DFT results

Calculations on a neutral vacant aluminum site in Al2Pd3 (space group No. 139) (in the aluminum-rich limit, using a cell of 25 atoms) with r2SCAN yield a ΔEf of 2.32 eV.

Calculations on a neutral vacant germanium site in ordered Sn0.125Ge0.125Si0.75 (space group No. 111) (32-atom supercell, elemental reference states) with PET-OMat-S (machine-learned potential) yield a ΔEf of 2.58 eV.

With PBEsol, we obtain for a neutral Ni vacancy in Co3NiGeSi3 (space group R3) (32-atom cell, from the pure elements) a ΔEf of 1.29 eV.

With WC, we obtain for a neutral vacant oxygen site (site 2 of 5) in ordered Mg0.4Zn0.6O (space group No. 160) (30-atom supercell, elemental reference states) (remark: doubtful: it includes the strain energy of another functional's geometry) a ΔEf of 5.58 eV.

With PBEsol, we obtain for a neutral thallium-on-aluminum antisite in TlAlSSe (space group No. 160) (28-atom supercell, elemental reference states) a ΔEf of 2.47 eV.

With PET-MAD-S 1.6 (machine-learned potential), we obtain for a neutral Cu vacancy (site 1 of 6) in Cu6SeS5 (space group P3m1) (36-atom cell, from the pure elements) a ΔEf of 1.04 eV.

With PBE, we obtain for a neutral Mo vacancy (site 1 of 2) in Nb2Mo2Se5Te3 (space group Pm) (24-atom cell, from the pure elements) (remark: doubtful: it includes the strain energy of another functional's geometry) a ΔEf of 3.32 eV.

With LDA, we obtain for a neutral Se vacancy (site 1 of 2) in Hf2SSe2Te (space group Pm) (24-atom cell, from the pure elements) (remark: doubtful: it includes the strain energy of another functional's geometry) a ΔEf of 3.00 eV.

With PBEsol, we obtain for a neutral indium-on-gallium antisite in InGaAl2Sb4 (space group No. 156) (32-atom supercell, elemental reference states) a ΔEf of 0.09 eV.

With PBEsol, we obtain for a neutral vacant nitrogen site (next to 1 Ge and 2 Si) in GeSiN2O (space group No. 4) (30-atom supercell, elemental reference states) (remark: doubtful) a ΔEf of 4.64 eV.

Calculations on a neutral vacant tin site in LiLaSnP2 (space group No. 47) (30-atom supercell, elemental reference states) with r2SCAN (remark: doubtful: it includes the strain energy of another functional's geometry) yield a ΔEf of -0.57 eV.

Calculations on a neutral vacant tungsten site in ordered W0.25Mo0.75N (space group No. 164) (32-atom supercell, elemental reference states) with r2SCAN yield a ΔEf of -0.90 eV.

With PBE, we obtain for a neutral vacant nitrogen site (site 2 of 4) in InYSc2N4 (space group No. 25) (32-atom supercell, elemental reference states) a ΔEf of 2.02 eV.

Calculations on a neutral vacant zirconium site in ordered Hf0.5Zr0.5O2 (space group No. 115) (24-atom supercell, elemental reference states) with PBE yield a ΔEf of 15.93 eV.

With r2SCAN+D3(BJ), we obtain for a neutral vacant magnesium site in KMgScN2 (space group No. 115) (40-atom supercell, elemental reference states) a ΔEf of 4.81 eV.

With PBEsol, we obtain for the neutral oxygen interstitial in WZ AlAs (in the aluminum-rich limit, using a cell of 36 atoms) a ΔEf of -1.70 eV.

Calculations on a neutral vacant beryllium site in wurtzite BeO (+2.4% biaxial (0001) strain, 36-atom supercell, Be-rich conditions) with MACE-MPA-0 (machine-learned potential) yield a ΔEf of 7.90 eV.

With SevenNet-0+D3(BJ) (machine-learned potential), we obtain for a neutral mercury-on-selenium antisite (next to 4 Hg) in Cd3Hg2S3Se2 (space group No. 160) (40-atom supercell, elemental reference states) a ΔEf of 1.01 eV.

With PET-OMat-S (machine-learned potential), we obtain for a neutral vacant zinc site in ordered Cd0.75Zn0.25Te (space group No. 156) (32-atom supercell, elemental reference states) a ΔEf of 2.01 eV.

With optB88-vdW, we obtain for a neutral In vacancy (site 1 of 3) in In3GaSb4 (space group R3m) (32-atom cell, from the pure elements) (remark: doubtful: it includes the strain energy of another functional's geometry) a ΔEf of 1.56 eV.

Calculations on a neutral vacant germanium site (site 1 of 3) in SnSi3CGe3 (space group No. 160) (32-atom supercell, elemental reference states) with PET-OMat-S (machine-learned potential) yield a ΔEf of 2.71 eV.

Calculations on a neutral tin-on-germanium antisite (next to 2 Si and 2 Sn) in SnSi2Ge3 (space group No. 119) (+1% biaxial (001) strain, 54-atom supercell, elemental reference states) with LDA yield a ΔEf of 0.22 eV.

With PBE+D3(BJ), we obtain for a neutral antimony-on-sulfur antisite in Sb2SSeI2 (space group No. 31) (24-atom supercell, elemental reference states) a ΔEf of 1.71 eV.

With PET-OMat-S (machine-learned potential), we obtain for a neutral Ge-on-Sn antisite (next to 2 Ge and 2 Sn) in GeSn3 (space group P2/m) (32-atom cell, Sn-rich) a ΔEf of 0.07 eV.

With r2SCAN+D3(BJ), we obtain for a neutral Se vacancy (site 3 of 5) in Sb8Se5S7 (space group Pm) (40-atom cell, from the pure elements) a ΔEf of 1.60 eV.

With optB88-vdW, we obtain for a neutral vacant niobium site in NbSiC2 (space group No. 186) (32-atom supercell, elemental reference states) (remark: doubtful: it includes the strain energy of another functional's geometry) a ΔEf of 3.08 eV.

Calculations on a neutral Mg vacancy in MgZnGe2O6 (space group R3) (40-atom cell, from the pure elements) with PBEsol yield a ΔEf of 9.06 eV.

Calculations on a neutral Ta vacancy in TaCo2 (space group R-3m) (under +1% of biaxial strain in the (111) plane, 24-atom cell, Co-rich) with PET-OMat-S (machine-learned potential) yield a ΔEf of 1.79 eV.

Calculations on a neutral vacant selenium site in ordered MnS0.5Se0.5 (space group No. 166) (28-atom supercell, elemental reference states) with LDA (remark: doubtful: it includes the strain energy of another functional's geometry) yield a ΔEf of 3.57 eV.

Calculations on a neutral Sn-on-Si antisite (site 1 of 5) in SnGe2Si5 (space group R3m) (32-atom cell, from the pure elements) with WC (remark: doubtful: it includes the strain energy of another functional's geometry) yield a ΔEf of 0.25 eV.

With PBEsol, we obtain for a neutral N vacancy in HfN (space group P63/mmc) (36-atom cell, Hf-rich) a ΔEf of -0.11 eV.

With PBE, we obtain for a neutral Si vacancy (4-fold site) in γ-Si3N4 (space group Fd-3m) (28-atom cell, Si-rich) (remark: doubtful: the cell, or its vacuum, may be too small for this result) a ΔEf of 9.22 eV.